orthorhombic titanium disilicide (TiSi2) (Fddd, orthorhombic), substitutional Pt impurity at the Ti site, with a the shortest axis and c the longest by PBEsol (remark: not checked against measurements) => E_f − E_f,min for Pt sites, Ti-rich limit bounded by zero native defect formation energy 1.34 eV, E_f − E_f,min for Pt sites, Si-rich limit bounded by zero native defect formation energy 0.00 eV, formation energy above that of the most favorable Pt site, for chemical potentials at the middle of their allowed range 0.00 eV
cubic cobalt disilicide (CoSi2) (Fm-3m, cubic), substitutional Pt impurity at the Co site by RPBE (remark: not checked against measurements) => E_f − E_f,min for Pt sites, Co-rich limit bounded by zero native defect formation energy 0.00 eV, E_f − E_f,min for Pt sites, Si-rich limit bounded by zero native defect formation energy 0.00 eV, formation energy above that of the most favorable Pt site, for chemical potentials at the middle of their allowed range 0.00 eV
orthorhombic titanium monosilicide (TiSi) (Pnma, orthorhombic), substitutional Pt impurity at the Si site by r2SCAN (remark: not checked against measurements) => E_f − E_f,min for Pt sites, Ti-rich limit bounded by zero native defect formation energy 0.00 eV, E_f − E_f,min for Pt sites, Si-rich limit bounded by zero native defect formation energy 2.65 eV, formation energy above that of the most favorable Pt site, for chemical potentials at the middle of their allowed range 0.00 eV